CuAl2 (copper dialuminide) (I4/mcm), isolated [001] wire in vacuum, 1.72 nm in diameter,, 78 atoms per repeat, as Al52Cu26, 300 K, current along the wire
functional: RPBE on rescaled r2SCAN geometries
remark: not checked against measurements
ballistic electrical conductance for a chemical potential shift of -0.2 eV: 14.2 G₀
ballistic electrical conductance for a chemical potential shift of +0.2 eV: 12.9 G₀